{"compound": "CrTiTaC3", "space_group": "Cm", "system": "neutral Ta-site vacancy (site 2 of 2), 24 atoms per supercell, pure elements as reference", "method": "DFT-LDA", "remark": "doubtful: it includes the strain energy of another functional's geometry", "ΔEf [eV]": 6.02}